formula  space group  system  method  remark  CBM depth below vacuum [eV]
monoclinic BiTe2 (0 0 1)  C2/m, monoclinic  top layer Te, then Bi, from the bulk band edges  r2SCAN+rVV10  -  4.18
β-BaZn2P2 (1 0 1)  -  top layer half a layer of Ba, then Zn, from the bulk band edges  r²SCAN  -  2.34
alpha-CoC4N6 (1 0 0)  -  top layer N (out of 3 N), then half a layer of C, 2 N (out of 3 N) and Co, from the bulk band edges  r²SCAN  -  5.17
cubic ordered In0.875Ga0.125P (1 1 0)  F-43m, cubic  top layer P, then In4P2, from the bulk band edges  r2SCAN+rVV10  -  4.35
tetragonal BaMg2P2 (1 0 1)  I4/mmm, tetragonal  top layer P, then Mg, from the bulk band edges  HSE06  -  3.91
monoclinic CsMnHP3O10 (1 0 0)  C2, monoclinic  top layer half a layer of O, then P, O, half a layer of O and O, from the bulk band edges  r2SCAN+U  -  7.17
Sr4Mn3O10  Cmce  (010) surface, ending in O over Sr and Mn, from the bulk band edges  r2SCAN+U  -  1.73
Bi4SnS7  P-3m1  (0001) surface, ending in S over Bi, S and Bi, from the bulk band edges  HSE06  -  5.25
triclinic BaGa2SiS6 (0 1 0)  P1, triclinic  top layer S, then Ba, from the bulk band edges  HSE06  -  2.38
orthorhombic MgHg2Se3 (1 0 0)  Imm2, orthorhombic  top layer MgHg2Se3, then MgHg2Se3, from the bulk band edges  r2SCAN+rVV10  -  5.33
monoclinic Gd2MoO6 (1 1 0)  C2/c, monoclinic  top layer O, then O, O, Mo, 2 O, Gd and O, from the bulk band edges  r²SCAN  -  5.45
Li3PS4  Pmn21  (100) surface, ending in Li over S, from the bulk band edges  r²SCAN  -  2.34
orthorhombic Na2ZnS2 (1 1 0)  Ibam, orthorhombic  top layer Na, then S, from the bulk band edges  r²SCAN  -  0.99
trigonal LaNb7O19 (10-10)  P321, trigonal  top layer 2 O, then O and 3 O, from the bulk band edges  r²SCAN  -  4.04
tetragonal K3ZnH5 (1 1 0)  I4/mcm, tetragonal  top layer half a layer of K2H2, then K, from the bulk band edges  HSE06  -  0.02
orthorhombic BaYCuS3 (0 1 1)  Cmcm, orthorhombic  top layer Cu, then S, from the bulk band edges  r²SCAN  -  3.91
cubic Ba2PtHfO6 (1 0 0)  Fm-3m, cubic  top layer PtHfO4, then Ba2O2, from the bulk band edges  HSE06  -  2.98
orthorhombic Ca2SnSe3 (0 1 1)  Immm, orthorhombic  top layer half a layer of Sn, then Se, from the bulk band edges  HSE06  -  2.94
rhombohedral CaZn3(CO3)4 (11-23)  R32, rhombohedral  top layer O, then 2 O, O and Ca, from the bulk band edges  HSE06  -  1.68
Mg(NH3)(H5BN)2  P21/c  (001) surface, ending in N (out of NH) over half a plane of H, H (out of NH) and HB, from the bulk band edges  HSE06  -  1.28
tetragonal Sr5Co2N4 (0 0 1)  P4/ncc, tetragonal  top layer 4 Sr, then 4 N, from the bulk band edges  HSE06  The ionisation energy lies outside the usual range, so it may be wrong  0.94
Sr2BiV3O11  P-1  (10-1) surface, ending in O over O, O, SrO, SrVO, BiVO2 and V, from the bulk band edges  r²SCAN  -  3.90
CsLuCdTe3  Cmcm  (011) surface, ending in Cd over Te, from the bulk band edges  r2SCAN+rVV10  -  2.93
orthorhombic AgAlTeS (1 1 0)  I2_12_12_1, orthorhombic  top layer S, then AgAl, from the bulk band edges  HSE06  -  4.08